DFT results

When the second transition state in the aqueous cleavage of the Si-O bond of Si(OH)2-O in the ring Si(OH)2O(SiH2O)3 (a cluster model of SiO2) by F⁻ with NH4⁺ (3 further explicit waters, etchant at 1 mol/L, its parts already together, associative path; at this point: Si-O breaks) is calculated with ωB97M-V/SMD//B3LYP-D4, the Si-O Wiberg bond order (bond to the leaving group) is 0.22, the intrinsic atomic orbital charge on the central Si is 1.94 e and the intrinsic atomic orbital charge on the leaving O is -1.04 e.

When a V_O–F complex near the a-Al₂O₃/β-Ga₂O₃(2̄01) interface (d_int = 5.0 Å (in a-Al₂O₃, from interface #1)) is calculated with HSE06 (remark: one site in one model; not checked against measurements), the binding energy (positive if bound) relative to a free F atom (charge +1 before and after) is 7.04 eV.